Computed values

Compound, System, Functional, Remark, Theoretical mean energy of the lowest impurity band in the gap (above the valence band edge) [eV], Theoretical bottom of the lowest impurity band in the gap (above the valence band edge) [eV], Theoretical top of the lowest impurity band in the gap (above the valence band edge) [eV], Filling of the lowest impurity band in the gap [%], Share on As of the lowest impurity band in the gap [%], Share on As's neighbors of the lowest impurity band in the gap [%]
4H-SiC (P63mc) with As on 6.25% of the C sites (3.0×10²¹ cm⁻³), "periodic array of neutral dopants, site beside 4 Si (hexagonal), at the undoped r2SCAN lattice, site symmetry 3m, no spin-orbit coupling", HSE06 on r2SCAN geometries, "not checked against measurements; another form is close in energy, and other methods may prefer it; its carriers are neither clearly free nor bound; the valence band edge is ill-defined", 0.16, -0.70, 0.78, 100, 29, 19